Within ωB97X-D3(BJ), the gas-phase protolysis TaH3Cp2 + CH3C(O)OH → TaH2(CH3C(O)O)Cp2 + H2 is found to have a Ta-O bond length in the first product (bond formed by the reaction) of 2.15 Å, a Mayer bond index for the Ta-O bond formed in the first product of 0.76, a Hirshfeld charge q(Ta) in the first product of 0.41 e, a r(H-H) for the newly formed bond in product 2 of 0.76 Å and a Mayer bond index for the second product's new H-H bond of 1.00.
aqueous H₃PO₄ + TaO(OH)₂-OTaO(OH)₂ (Ta₂O₅ cluster model), fourth transition state of Ta-O bond cleavage (6 further explicit waters, etchant at 1 mol/L, a path on which the metal first binds the new group; at this point: Ta-O breaks) was studied in B3LYP-D4/C-PCM, where its Ta–O_LG distance (LG: leaving group) equals 2.884 Å and its imaginary frequency magnitude equals 47 cm⁻¹.
Within B3LYP-D4/C-PCM, the third transition state in the aqueous cleavage of the Ta-O bond of TaO(OH)2-OTaO(OH)2 (a cluster model of Ta2O5) by H2O2 (keeping its O-O bond) (3 further explicit waters, etchant at 1 mol/L, a path on which the metal first binds the new group; at this point: 2 H transfers) is found to have a Ta–O_LG distance (LG: leaving group) of 1.998 Å and an imaginary frequency magnitude of 354 cm⁻¹.